Calculated properties

Crystal	Symmetry	System	Method	Result
kesterite Cu<sub>2</sub>ZnSnS<sub>4</sub>	-	+3.38% shear strain between [100] and [001]	DFT (LDA)	E(ε) − E(0) 3.280 meV/atom; shearing stress (τ) 1.651 GPa
LaIr<sub>3</sub>Ge<sub>2</sub>	P6/mmm	-1.5% uniaxial strain along [1-100]	MACE-MPA-0 (machine-learned potential)	E(ε) − E(0) 3.159 meV/atom; uniaxial tensile stress (negative in compression) -3.768 GPa